{"formula": "Sc2In3Al3N8", "sg": "Cmm2", "case": "neutral In-on-Al antisite (site 1 of 2), 32-atom cell", "xc": "DFT-PBE", "mean outward NN displacement Δr around the defect [angstrom]": 0.204, "largest host-atom relaxation distance [angstrom]": 0.214}
{"formula": "α-aluminium trifluoride", "sg": "R-3c", "case": "neutral fluorine-site vacancy, 32-atom cell", "xc": "DFT-r2SCAN", "mean outward NN displacement Δr around the defect [angstrom]": -0.036, "largest host-atom relaxation distance [angstrom]": 0.068}
{"formula": "CdSSeZn", "sg": "Pmm2", "case": "neutral sulfur-site vacancy, under +0.75% of biaxial strain in the (100) plane ({100} on the underlying tetragonal axes), 32-atom cell", "xc": "DFT-PBEsol", "mean outward NN displacement Δr around the defect [angstrom]": -0.099, "largest host-atom relaxation distance [angstrom]": 0.682}
{"formula": "GaIn3SSe3", "sg": "P3m1", "case": "neutral sulfur-site vacancy, 32-atom cell", "xc": "PBE+D3(BJ)", "mean outward NN displacement Δr around the defect [angstrom]": -0.231, "largest host-atom relaxation distance [angstrom]": 0.232}
{"formula": "NbSi3C4", "sg": "P3m1", "case": "neutral C vacancy (site 2 of 4), 32-atom cell", "xc": "DFT-r2SCAN", "mean outward NN displacement Δr around the defect [angstrom]": 0.197, "largest host-atom relaxation distance [angstrom]": 0.604}
{"formula": "In3GaPAs3", "sg": "Pmm2", "case": "neutral Ga-on-In antisite (next to 3 As and 1 P), 32-atom cell", "xc": "DFT-PBEsol", "mean outward NN displacement Δr around the defect [angstrom]": -0.139, "largest host-atom relaxation distance [angstrom]": 0.145}
{"formula": "N3Ta2V", "sg": "P3", "case": "neutral vanadium-site vacancy (6-fold site), 36-atom cell", "xc": "DFT-PBE", "mean outward NN displacement Δr around the defect [angstrom]": 0.082, "largest host-atom relaxation distance [angstrom]": 0.096}
{"formula": "As3Ga4P", "sg": "P-43m", "case": "neutral arsenic antisite on the phosphorus site, 32-atom cell", "xc": "DFT-PBEsol", "mean outward NN displacement Δr around the defect [angstrom]": 0.069, "largest host-atom relaxation distance [angstrom]": 0.069}
{"formula": "AlGa3Sb4", "sg": "Pmm2", "case": "neutral gallium-site vacancy (site 1 of 2), 32-atom cell", "xc": "DFT (LDA)", "mean outward NN displacement Δr around the defect [angstrom]": -0.382, "largest host-atom relaxation distance [angstrom]": 0.392}
{"formula": "Ge3N8Si3", "sg": "R-3m", "case": "neutral germanium-site vacancy (6-fold site), 28-atom cell", "xc": "DFT-PBE", "mean outward NN displacement Δr around the defect [angstrom]": 0.071, "largest host-atom relaxation distance [angstrom]": 0.072}
{"formula": "HfPtS2Se2", "sg": "Pm", "case": "neutral platinum antisite on the sulfur site (next to 1 Hf and 2 Pt), 24-atom cell", "xc": "rev-vdW-DF2", "mean outward NN displacement Δr around the defect [angstrom]": -0.075, "largest host-atom relaxation distance [angstrom]": 0.230}
{"formula": "NbS2Se2Sn", "sg": "P3m1", "case": "neutral sulfur antisite on the tin site, 24-atom cell", "xc": "PBE+D3(BJ)", "mean outward NN displacement Δr around the defect [angstrom]": -0.090, "largest host-atom relaxation distance [angstrom]": 0.112}
{"formula": "Ag5O6Pb2", "sg": "P-31m", "case": "neutral lead antisite on the silver site (3-fold site), 26-atom cell", "xc": "DFT-r2SCAN", "mean outward NN displacement Δr around the defect [angstrom]": -0.083, "largest host-atom relaxation distance [angstrom]": 0.491}
{"formula": "NiO3Sb", "sg": "R3", "case": "neutral antimony antisite on the nickel site (site 1 of 2), 40-atom cell", "xc": "DFT-r2SCAN", "mean outward NN displacement Δr around the defect [angstrom]": 0.161, "largest host-atom relaxation distance [angstrom]": 0.475}
{"formula": "CN2Zr3", "sg": "P-3m1", "case": "neutral nitrogen antisite on the carbon site, 24-atom cell", "xc": "DFT-PBEsol", "mean outward NN displacement Δr around the defect [angstrom]": 0.008, "largest host-atom relaxation distance [angstrom]": 0.021}
{"formula": "WMoO6", "sg": "Pm", "case": "neutral Mo-on-W antisite, 32-atom cell", "xc": "rev-vdW-DF2", "mean outward NN displacement Δr around the defect [angstrom]": -0.008, "largest host-atom relaxation distance [angstrom]": 0.031}
{"formula": "MgZn3Te4", "sg": "P-43m", "case": "neutral Zn-on-Mg antisite, 32-atom cell", "xc": "DFT-PBE", "mean outward NN displacement Δr around the defect [angstrom]": -0.099, "largest host-atom relaxation distance [angstrom]": 0.099}
{"formula": "W7Mo", "sg": "P-4m2", "case": "neutral Mo vacancy, 32-atom cell", "xc": "DFT-r2SCAN", "mean outward NN displacement Δr around the defect [angstrom]": -0.032, "largest host-atom relaxation distance [angstrom]": 0.097}
{"formula": "In2AlGaO6", "sg": "Cm", "case": "neutral Ga-on-In antisite (site 1 of 2), 30-atom cell", "xc": "DFT-PBEsol", "mean outward NN displacement Δr around the defect [angstrom]": -0.124, "largest host-atom relaxation distance [angstrom]": 0.166}
{"formula": "C2CrMo3N2", "sg": "P-6m2", "case": "neutral nitrogen antisite on the carbon site, 32-atom cell", "xc": "DFT-PBEsol", "mean outward NN displacement Δr around the defect [angstrom]": 0.004, "largest host-atom relaxation distance [angstrom]": 0.025}
{"formula": "Al2GaInN4", "sg": "Pm", "case": "neutral aluminum antisite on the indium site, 32-atom cell", "xc": "DFT-PBEsol", "mean outward NN displacement Δr around the defect [angstrom]": -0.195, "largest host-atom relaxation distance [angstrom]": 0.205}
{"formula": "GaInS3", "sg": "R3c", "case": "neutral indium-site vacancy, 30-atom cell", "xc": "DFT-PBE", "mean outward NN displacement Δr around the defect [angstrom]": -0.077, "largest host-atom relaxation distance [angstrom]": 0.795}
{"formula": "AlTaO4", "sg": "Pbcn", "case": "neutral O vacancy (next to 2 Al and 1 Ta), 48-atom cell", "xc": "DFT-r2SCAN", "mean outward NN displacement Δr around the defect [angstrom]": -0.034, "largest host-atom relaxation distance [angstrom]": 0.112}
{"formula": "Cu2SSe", "sg": "P3m1", "case": "neutral sulfur-site vacancy (site 2 of 3), 36-atom cell", "xc": "DFT-PBE", "mean outward NN displacement Δr around the defect [angstrom]": 0.452, "largest host-atom relaxation distance [angstrom]": 0.743}